{"formula": "hydroxylated α-Al₂O₃(11̄02) (4.1 terminal OH/nm², 4.1 bridging OH/nm²)", "case": "surface Al atom (bonded to 5 O, and to O of the adsorbate; 1.7 Å below the adsorbate-free surface's top heavy atom) beside intact adsorbed MeOH, adsorbed at an areal density of 0.82/nm²", "xc": "PBEsol ΔSCF on r2SCAN+rVV10 geometries", "ΔBE(Al 2p3/2) vs. the substrate peak [eV]": 0.24}